DFT results

gaseous aminotrimethylsilane (SiMe3(NH2)), N atom (bonded to 2 H and Si), free gas-phase molecule by r2SCAN+rVV10 → nitrogen–hydrogen bond length 1.01 Å, nitrogen–silicon bond length 1.73 Å